First-principles data

At the r2SCAN+D3(BJ) level, AuScCa2O6 (#225) shows a lowest optical phonon at the zone centre (negative if imaginary) of -232.6 cm⁻¹, a mean electronic relative permittivity of 5.229, a long-wavelength refractive index (mean over directions) of 2.287 and a birefringence (extraordinary less ordinary index) of 0.000.

According to PET-OMAD-S (machine-learned potential), SnGe6C (#160) has a lowest optical phonon at the zone centre (negative if imaginary) of 46.82 cm⁻¹.